DFT results

near-interface Ga vacancy in a pseudomorphic Al₀.₂₅Ga₀.₇₅N/GaN(0001) heterostructure (6.1 Å deep in Al₀.₂₅Ga₀.₇₅N, from interface 2 (N-polar (0001̄) GaN against Al₀.₂₅Ga₀.₇₅N), 4-fold N coordinated) was studied in HSE06 (remark: one site in one model; the defect moves or rebonds away from this site; this method missed its lab check), where its A_iso(14N) of the atom with the highest spin population, q = +2 equals 54.1 MHz. an Ga3-coordinated Se that takes the place of an N dangling-bond atom near the interface of Al₂SiO₅ deposited on GaN(0001) (in the GaN, 1.2 Å away from interface 2 with Al₂SiO₅, nitrogen face (0001̄)) was studied in HSE06 (remark: one site in one model; this method missed its lab check), where its A_iso(14N) of the atom with the highest spin population, q = +1 equals 35.2 MHz. an O vacancy with added N near the interface of amorphous SiO2 on amorphous InGaZnO4 (3.1 Å into the amorphous InGaZnO4 from interface 2) was studied in HSE06 (remark: one site in one model; this method missed its lab check), where its A_iso(14N) of the atom with the highest spin population, q = +2 equals 31.8 MHz. Within HSE06, V_Ga near the interface of HfO₂ with the (0001) face of GaN (3.5 Å into the GaN from interface 1 (Ga-face (0001) GaN against HfO₂), site bonded to 4 N) (remark: one site in one model; a broken-symmetry spin state; this method missed its lab check) is found to have an A_iso(14N) of the atom with the highest spin population, q = 0 of 32.9 MHz.